Computed values

formula; system; method; remark; thermodynamic transition level ε(+3/0) relative to the valence band maximum of amorphous Al₂O₃ [eV]
an O vacancy with 2 N in place of 2 O beside it near the interface of amorphous Al2O3 on amorphous SiO2; 0.6 Å into the amorphous Al2O3 from interface 1; HISS; "one site in one model; involves a charge at which two N have bonded as N2 or its anion; the defect moves or rebonds away from this site; includes a wider rearrangement of the stack; an unsure charge correction; the same calculation in HSE06 missed its lab check"; 2.34